DFT results

1. Ta4WGeC4 [P-6m2]: DFT (r2SCAN) net magnetization 0.00 μB/atom
2. Li2PdPb [Fm-3m]: DFT (r2SCAN) net magnetization 0.00 μB/atom
3. NbFeGe [Pnma]: DFT (r2SCAN) net magnetization 0.00 μB/atom
4. CuZnMn3O8 [Cm]: DFT (PBE) net magnetization 0.00 μB/atom
5. KAg3Se2 [C2/m]: DFT (r2SCAN) net magnetization 0.00 μB/atom
6. KVO3 [Pnma]: DFT (r2SCAN) net magnetization 0.00 μB/atom
7. HgAl2Te2Cl4 [P21]: r2SCAN+D4 net magnetization 0.00 μB/atom
8. Cu2SnS3 [Cc]: r2SCAN+rVV10 net magnetization 0.00 μB/atom
9. ZnTa2O6 [P21/c]: DFT (r2SCAN) net magnetization 0.00 μB/atom
10. SbB2O4F [P31]: r2SCANh net magnetization 0.00 μB/atom
11. NbCrNi2Sn2 [P63/mmc]: DFT (r2SCAN) net magnetization 0.53 μB/atom
12. Li2FeSiO4 [P-42c]: r2SCAN+U net magnetization 0.00 μB/atom
13. Tb2SF4 [R-3m]: DFT (PBE) (remark: 4f moments left out) net magnetization 0.00 μB/atom
14. SrSn2Se4 [Cmc21]: DFT (PBE) net magnetization 0.00 μB/atom
15. TaRuGe [Ima2]: DFT (PBE) net magnetization 0.00 μB/atom
16. LiCaCrF6 [P-31c]: DFT (r2SCAN) (remark: the magnetic order is undecided) net magnetization 0.33 μB/atom
17. BaIr2In9 [P6/mmm]: DFT (r2SCAN) net magnetization 0.00 μB/atom
18. Na3ScO2(N3)2 [R-3m]: DFT (r2SCAN) net magnetization 0.00 μB/atom
19. MoSCl [F-43m]: r2SCAN+rVV10 net magnetization 0.00 μB/atom
20. YAgSn2Se4 [C2/m]: HSEsol net magnetization 0.00 μB/atom
21. Na2Ti2TeO8 [Pnnm]: r2SCAN+rVV10 net magnetization 0.00 μB/atom
22. Ba2YbF6 [P-3m1]: DFT (PBE) net magnetization 0.00 μB/atom
23. Na2FeOS [P4/mmm]: DFT (r2SCAN) net magnetization 0.00 μB/atom
24. monoclinic KOH [P21]: DFT (PBE) net magnetization 0.00 μB/atom
25. Eu3PI3 [R-3c]: r2SCAN+rVV10 net magnetization 3.00 μB/atom
26. KMg(CO3)(HCO3)·H2O [P1]: DFT (r2SCAN) net magnetization 0.00 μB/atom
27. Ba2NiRhO6 [R-3m]: r2SCAN+U net magnetization 0.30 μB/atom
28. Hg2PtI6 [P21/c]: r2SCAN+rVV10 net magnetization 0.00 μB/atom
29. CaRh2O4 [Pnma]: hybrid DFT (HSE06) net magnetization 0.00 μB/atom
30. GdPt2Cd5 [Pmmn]: DFT (r2SCAN) net magnetization 0.00 μB/atom
31. MnUO4 [Imma]: r2SCAN+U net magnetization 0.83 μB/atom
32. TlCl2 [I41/a]: HSEsol net magnetization 0.00 μB/atom